Simulation summary

monoclinic B5H2InO10 (space group C2) by DFT-r2SCAN -> G 114 GPa, E 287 GPa
rhombohedral Ge2N4Ti (space group R-3) by r²SCAN with independent particles and HSE06's gap, where absorption reaches 1 per μm (remark: by direct transitions alone, 0.60 eV above the indirect gap) -> absorption onset (α = 1 μm⁻¹) 3.92 eV